With LAK on r²SCAN geometries, we obtain for an O atom (neighbours Ga at 1.94 Å (which has 3 O), Zn at 1.97 Å (4 O), In at 2.12 Å (5 O), Zn at 2.14 Å (4 O); 3.43 Å from the defect) at an O vacancy holding one H (charge 0; as H on metal; the missing O was bonded to 1 Ga and 2 Zn; nearest metals Ga at 1.9 Å, Zn at 1.9 Å, Zn at 2.2 Å, Zn at 3.4 Å and Ga at 3.8 Å) in amorphous InGaZnO4 (remark: not checked against measurements; a learned potential made the glass; it may ionize in a larger cell; this form is never the stable one in HSE06) an isotropic ¹⁷O hyperfine coupling of -116 MHz, a principal ¹⁷O hyperfine value (smallest in size) of -105 MHz, a principal ¹⁷O hyperfine value (middle in size) of -105 MHz and a principal ¹⁷O hyperfine value (largest in size) of -138 MHz.